First-principles data

Q: What does PBEsol (partly with r2SCAN force constants) + T-matrix and Boltzmann transport give for a Ru-for-Ga substitution (RuGa) in wurtzite GaN (P6_3mc) (q = +1, defect density 1×10²⁰ cm⁻³, without phonon-carrier scattering) (remark: the same calculation in r2SCAN missed its lab check on dopants that give free carriers; the defect's scattering is probably a little low; from a small supercell, whose images affect the defect strongly)?
A: The 300 K lattice thermal conductivity k⊥c is 136 W/(m K) and the lattice thermal conductivity along the c axis at 300 K is 125 W/(m K).

Q: What does r2SCAN + T-matrix and Boltzmann transport give for a Fe-for-Ga substitution (FeGa) in β-Ga2O3 (octahedral Ga site, charge +2, 3 unpaired electrons, no free-carrier scattering, 1e20 defects/cm³, averaged over directions) (remark: this method missed its lab check on dopants that give free carriers; the defect's scattering is probably a little low; leaves out scattering by the defect's spin or reorientation; the change in the bonds probably reaches beyond the atoms calculated)?
A: The kL (T = 300 K, boundary scattering length 20 nm) is 5.50 W/(m K), the kL (T = 300 K, boundary scattering length 100 nm) is 8.82 W/(m K) and the kL (T = 300 K, boundary scattering length 1000 nm) is 13.4 W/(m K).

Task: estimate the r2SCAN + T-matrix and Boltzmann transport result for C on O's site in alpha-Al2O3 (R-3c) (charge -1, 1 unpaired electron, no free-carrier scattering, averaged over directions) (remark: this method missed its lab check on dopants that give free carriers; the defect's scattering is probably a little low; leaves out scattering by the defect's spin or reorientation).
Answer: κ_lat(300 K) at a defect concentration of 1×10¹⁷ cm⁻³ 39.5 W/(m K), κL at 300 K with 1 × 10¹⁸ defects/cm³ 39.5 W/(m K), κph (T = 300 K, n_def = 1 × 10¹⁹ cm⁻³) 39.2 W/(m K), κ_latt(300 K) at a defect concentration of 1×10²⁰ cm⁻³ 36.8 W/(m K) and κ_lat(300 K) at a defect concentration of 1×10²¹ cm⁻³ 27.1 W/(m K)

Task: estimate the PBEsol (partly with r2SCAN force constants) + T-matrix and Boltzmann transport result for Sb on Ga's site in ZnInGaO4 (R3m) (ordered model, charge +2, no free-carrier scattering, averaged over directions) (remark: the same calculation in r2SCAN missed its lab check on dopants that give free carriers; the defect's scattering is probably a little low; the real, disordered material conducts heat much less well).
Answer: κ_lat(300 K) at a defect concentration of 1×10¹⁷ cm⁻³ 23.2 W/(m K), κL at 300 K with 1 × 10¹⁸ defects/cm³ 23.2 W/(m K), κph (T = 300 K, n_def = 1 × 10¹⁹ cm⁻³) 22.9 W/(m K), κ_latt(300 K) at a defect concentration of 1×10²⁰ cm⁻³ 20.5 W/(m K) and κ_lat(300 K) at a defect concentration of 1×10²¹ cm⁻³ 13.3 W/(m K)